Calculated properties

r2SCAN on HSE06 geometries gives F_{O}–Zr_{Y} in bixbyite Y2O3 (charge -1, spin 1/2, on the Y site with 6 O at a mean 2.28 Å, about C1 symmetry, nucleus: Y with 6 O at 2.24 to 2.39 Å, 3.77 Å from the atom with the most spin) (remark: hardly checked against measurements for such a metal; the orbital term is left out, and may be large; the isotropic part lacks core polarization) an A_iso(⁸⁹Y) of -24.1 MHz and an anisotropic ⁸⁹Y hyperfine parameter b (A∥ = a + 2b) of -3.19 MHz.